1. BaSrCaH4Cl2 (I4mm): r²SCAN formation energy -1.4 eV per atom
2. magnesium tin telluride Mg15SnTe16 (I-43m), H_i center: the study of a defect (r2SCAN, against HSE06's band edges, with one trapped carrier's self-interaction removed) defect formation energy E_f (EF at midgap, most favorable chemical potentials) 1.00 eV
3. hafnium zinc aluminum germanide HfZnAlGe (Pmmm), (110) slab: r²SCAN work function Φ 4.2 eV
4. SbO2F (C2/c): HSE06 magnetization M 0.0 μB/atom
5. CrB-type VB (Cmcm): phonons alone in r2SCAN, at 300 K electron MFP at 300 K from r²SCAN 14.6 nm
6. NdAsO4 (P21/c): PBE0 (remark: 4f moments left out) magnetization M 0.0 μB/atom
7. copper phosphide CuP15 (P2_1/c), no spin: r²SCAN D_calc 2.48 g/cc, cohesive energy 3.46 eV per atom
8. copper hafnium oxide Cu2HfO3 (Cm): HSE06 calculated energy band gap 3.1 eV
9. Co4Al2CAs (P4mm): r²SCAN (remark: the magnetic order is undecided) maximum magnetic moment on an individual atom 0.70 Bohr magnetons, magnetization 0.16 T, abs(P(EF)) 10 %, energy of the lowest non-ferromagnetic order relative to the ferromagnetic state 1 meV per magnetic atom
10. calcium rhodium silicide CaRh2Si2 (I4/mmm): r²SCAN mean atomic volume 17 Å3/atom
11. ScAl3Te6 (P-31c): r2SCAN+rVV10 D_calc 3.83 g/cc, decomposition energy (negative if stable) 21 meV per atom, cohesive energy 3.78 eV per atom
12. Ho-Ir compound Ho3Ir (Pnma): r²SCAN formation energy -0.7 eV per atom
13. B8 MgTe: r2SCAN+rVV10 D_calc 4.85 g/cc, decomposition energy (negative if stable) 29 meV per atom, cohesive energy 3.15 eV per atom [expt.: MgTe (phase not stated): cohesive energy 2.86 eV per atom (heats of formation); MgTe (wurtzite, P63mc): density 3.85 g/cm³]
14. thorium ruthenium indium hydride ThRuInH2 (P6_3/mmc), (10-12) slab, another cut: PBEsol work function Φ 3.7 eV
15. cobalt germanide Co5Ge (P-3m1), (10-13) slab: r²SCAN surface energy per unit area 2.2 J/m2
16. Ac2BeO4 (P21/c): r²SCAN formation energy -3.4 eV per atom